Computed values

1. bare TiN(100), reaction [C6H6N]* + GaMe3 → Me* + [C6H6N]GaMe2 (GaMe3 = trimethylgallium) at a full inhibitor layer of aniline (bound by aniline → C6H6N* + ½ H2; 4.5 per nm²), 1.78 nm² cell: optB88-vdW//r2SCAN+rVV10 (remark: not checked against measurements) reaction energy (from the separated reactants to the adsorbed products) 1.45 eV, reaction energy (from the separated reactants to the separated products) 1.52 eV
2. bare W(110), reaction Y(MeCp)3 → C18H20Y* + H* (by C-H scission; Y(MeCp)3 = tris(methylcyclopentadienyl)yttrium) at a full inhibitor layer of (dimethylamino)trimethylsilane (bound by SiMe3(NMe2) → SiC5H14N* + ½ H2; 2.0 per nm²), less one molecule per cell,, 1.48 nm² cell, gas at 10 Pa: transition-state theory on optB88-vdW//r2SCAN+rVV10 (remark: not checked against measurements; with estimated vibrations) Arrhenius activation energy of the reaction from the adsorbed state (250 °C) 1.17 eV, log10 of the rate constant of the reaction from the adsorbed state in s⁻¹ (250 °C) 1.8, log10 of the reverse rate constant in s⁻¹ (250 °C) 2.8, log10 of the reaction probability per collision (250 °C) 0.0
3. bare iridium(111), reaction HfCl4 → HfCl3* + Cl* at a full inhibitor layer of (dimethylamino)trimethylsilane (bound by SiMe3(NMe2) → SiC5H14N* + ½ H2; 1.9 per nm²), less one molecule per cell,, surface cell area 1.59 nm², p = 10 Pa: transition-state theory on optB88-vdW//r2SCAN+rVV10 (remark: not checked against measurements; the product can fall back, so it assumes a further step that takes 1 s; with estimated vibrations) log10 of the net rate per site in s⁻¹, ignoring competing reactions (150 °C) -2.8, log10 of the net rate per site in s⁻¹, ignoring competing reactions (250 °C) -2.2, log10 of the net rate per site in s⁻¹, ignoring competing reactions (350 °C) -1.7
4. a-SiO₂ slab with 4.1 surface OH per nm², dicarbonyl(cyclopentadienyl)cobalt adsorbed on a full inhibitor layer of (dimethylamino)trimethylsilane (bound by SiMe3(NMe2) + H* → SiC3H9* + C2H7N; 2.8 per nm²), less one molecule per cell,, 1.45 nm² periodic slab model: r2SCAN+rVV10 (remark: not checked against measurements; one patch of a glass that a learned potential made; the slab has a lower form) molecular adsorption energy (negative if bound) -0.64 eV
5. amorphous Al2O3 with 7.2 OH per nm², reaction Si3H8 → SiH(SiH3)2* + H* (with one of the surface's OH pulled off it and onto the Si in the product's settled form, so that the unit has no bond to the surface), 1.11 nm² cell: optB88-vdW//r2SCAN+rVV10 (remark: r2SCAN+rVV10 missed its lab check on barriers; a higher saddle may lie on the way; one patch of a glass that a learned potential made; the slab has a lower form) transition-state energy (relative to the separated reactants) 0.62 eV
6. a-HfO₂ slab with 6.7 surface OH per nm², H2O adsorbed on a full inhibitor layer of aniline (bound by aniline + OH* → C6H6N* + H2O; 4.2 per nm²), surface cell area 1.19 nm², p = 10 Pa: transition-state theory on ωB97M-V//r2SCAN+rVV10 (remark: r2SCAN+rVV10 missed its lab check on layers' densities and losses; one patch of a glass that a learned potential made) log10 of the equilibrium fractional coverage by the intact molecule, ignoring reactions (250 °C) -2.8
7. bare copper(111), (1-ethyl-1,4-cyclohexadiene)(ethylbenzene)ruthenium adsorbed on a full inhibitor layer of pyridine (bound by pyridine → C5H4N* + ½ H2; 4.7 per nm²), less one molecule per cell,, 1.48 nm² periodic slab model: r2SCAN+rVV10 shortest distance from the molecule's H to an inhibitor's H 2.02 Å, height of the precursor's Ru above the undisturbed layer's top heavy atom 2.7 Å, net Bader charge of the adsorbed molecule 0.00 e
8. non-crystalline Si₃N₄ with 4.3 surface NH₂ and 4.3 surface NH per square nanometer, reaction N-H* + Rh(acac)3 → N-Rh(acac)2* + Hacac (Rh(acac)3 = tris(acetylacetonato)rhodium), 2.33 nm² periodic slab model: r2SCAN+rVV10 (remark: this method missed its lab check on barriers; a lower path may exist; its edge-sharing tetrahedra may be unusually reactive; one patch of a glass that a learned potential made; the slab has a lower form) activation barrier (from the adsorbed state) 1.66 eV, transition-state energy (relative to the separated reactants) 0.56 eV
9. amorphous MoO3 with 4.1 OH per nm² (a model of molybdenum's native oxide), reaction O-[C4H12NSi]* + HfCl4 → O-HfCl3* + [C4H12NSi]Cl at a full inhibitor layer of bis(dimethylamino)dimethylsilane (bound by SiMe2(NMe2)2 + H* → SiC4H12N* + C2H7N; 2.0 per nm²), less one molecule per cell,, 1.46 nm² cell: HSE06-D3(BJ)//r2SCAN+rVV10 (remark: not checked against measurements; a surface atom is drawn up, over an unknown barrier; one patch of a glass that a learned potential made; the reference layer relaxed to a lower form) reaction energy (from the separated reactants to the adsorbed products) -0.85 eV, reaction energy (from the separated reactants to the separated products) -0.24 eV
10. bare ruthenium(0001), reaction Rh(acac)3 → C15H20O6Rh* + H* (by C-H scission; Rh(acac)3 = tris(acetylacetonato)rhodium) at a full inhibitor layer of (dimethylamino)trimethylsilane (bound by SiMe3(NMe2) → SiC5H14N* + ½ H2; 1.9 per nm²), less one molecule per cell,, surface cell area 1.57 nm², p = 10 Pa: transition-state theory on optB88-vdW//r2SCAN+rVV10 (remark: not checked against measurements; a higher saddle may lie on the way; an unconfirmed saddle; with estimated vibrations) Arrhenius activation energy of the reaction from the adsorbed state (250 °C) 0.27 eV, log10 of the rate constant of the reaction from the adsorbed state in s⁻¹ (250 °C) 10.5, log10 of the reverse rate constant in s⁻¹ (250 °C) 6.4, log10 of the reaction probability per collision (250 °C) 0.0
11. m-ZrO₂(1̄11) hydroxylated with 4.5 bridging OH nm⁻², reaction O-[C5H13O2Si]* + MoCl5 → O-MoCl4* + [C5H13O2Si]Cl* at a full inhibitor layer of trimethoxy(propyl)silane (bound by Si(nPr)(OMe)3 + H* → SiC5H13O2* + CH4O; 2.3 per nm²), less one molecule per cell,, 1.33 nm² periodic slab model: optB88-vdW//r2SCAN+rVV10 (remark: not checked against measurements; other bonds change too) reaction energy (from the separated reactants to the adsorbed products) -2.46 eV
12. native oxide of tungsten, modeled as amorphous WO₃ with 4.1 OH per nm², reaction O-H* + MoCl5 → O-MoCl4* + HCl at a full inhibitor layer of acetic acid (bound by AcOH + OH* → C2H3O2* + H2O; 3.4 per nm²), surface cell area 1.46 nm², p = 10 Pa: transition-state theory on rev-vdW-DF2//r2SCAN+rVV10 (remark: not checked against measurements; an unconfirmed saddle; may be too low, as electrons probably enter the slab's coarsely sampled conduction band; one patch of a glass that a learned potential made; with estimated vibrations) Arrhenius activation energy of the reaction from the adsorbed state (400 °C) 1.80 eV, log10 of the rate constant of the reaction from the adsorbed state in s⁻¹ (400 °C) 0.7, log10 of the reaction probability per collision (400 °C) -11.2
13. Si₀.₅Ge₀.₅(100) with OH on each dimer's Si and H on its Ge, on alternate sides of the row, reaction Ru(EtCp)2 → Ru(EtCp)* + EtCp* (with further changes of bonds, opening one of the surface's Si-Ge bonds; Ru(EtCp)2 = bis(ethylcyclopentadienyl)ruthenium), surface cell area 1.22 nm², p = 10 Pa: transition-state theory on optB88-vdW//r2SCAN+rVV10 (remark: r2SCAN+rVV10 missed its lab check on sticking probabilities; a higher saddle may lie on the way; crowded by its periodic images; one random arrangement of the alloy; other bonds change too; the product can fall back, so it assumes a further step that takes 1 s; with estimated vibrations) log10 of the net rate per site in s⁻¹, ignoring competing reactions (150 °C) -25.9, log10 of the net rate per site in s⁻¹, ignoring competing reactions (250 °C) -21.1, log10 of the net rate per site in s⁻¹, ignoring competing reactions (350 °C) -18.0, log10 of the net rate per site in s⁻¹, ignoring competing reactions (450 °C) -16.9
14. bare molybdenum(110), reaction C8H20NSi* → CH2* + C7H18NSi* at a full inhibitor layer of butyl(dimethylamino)dimethylsilane (bound by SiMe2(nBu)(NMe2) → SiC8H20N* + ½ H2; 2.0 per nm²), 1.54 nm² periodic slab model: transition-state theory on r2SCAN+rVV10 (remark: this method missed its lab check on layers' densities and losses; an unconfirmed saddle; with estimated vibrations) Arrhenius activation energy of the forward reaction (250 °C) 0.31 eV, log10 of the prefactor of the forward reaction in s⁻¹ (250 °C) 13.5, log10 of the rate constant of the forward reaction in s⁻¹ (250 °C) 10.5, log10 of the forward rate per site in s⁻¹, ignoring the reverse reaction (250 °C) 10.5
15. disordered RuO₂ layer on Ru(0001), with 3.8 OH per nm² (a model of ruthenium's native oxide), reaction AlMe2(OiPr) → AlMe(OiPr)* + Me* (AlMe2(OiPr) = isopropoxodimethylaluminium), surface cell area 1.57 nm², p = 10 Pa: transition-state theory on rev-vdW-DF2//r2SCAN+rVV10 (remark: this method missed its lab check on sticking probabilities; a higher saddle may lie on the way; a lower, reacted state exists; a structure isn't fully relaxed; its electronic state is in doubt; one patch of a glass that a learned potential made; the adsorbed molecule has a nearly broken bond; the product can fall back, so it assumes a further step that takes 1 s; the reference surface relaxed to a lower form) log10 of the net rate per site in s⁻¹, ignoring competing reactions (150 °C) 4.3, log10 of the net rate per site in s⁻¹, ignoring competing reactions (250 °C) 3.8, log10 of the net rate per site in s⁻¹, ignoring competing reactions (350 °C) 3.3, log10 of the net rate per site in s⁻¹, ignoring competing reactions (450 °C) 2.9
16. bare platinum(111), reaction HfCp(NMe2)3 → C11H22HfN3* + H* (by C-H scission; HfCp(NMe2)3 = (cyclopentadienyl)tris(dimethylamido)hafnium), surface cell area 1.07 nm², p = 10 Pa: transition-state theory on r2SCAN+rVV10 (remark: this method missed its lab check on sticking probabilities; its electronic state is in doubt; with estimated vibrations) Arrhenius activation energy of the reaction from the adsorbed state (250 °C) 0.73 eV, log10 of the prefactor of the reaction from the adsorbed state in s⁻¹ (250 °C) 14.1, log10 of the rate constant of the reaction from the adsorbed state in s⁻¹ (250 °C) 7.1, log10 of the reverse rate constant in s⁻¹ (250 °C) 1.9, log10 of the reaction probability per collision (250 °C) 0.0